Calculated properties

DD-PBE0 gives F on O's site in amorphous InGaZnO4 of low density (5.53 g/cm³) (remark: a learned potential made the glass; not checked against measurements; some of its traps are shallow in r2SCAN, and may ionise in a larger cell) a standard deviation over sites of the Fermi level at which charge states +1 and -1 have equal formation energy of 0.27 eV.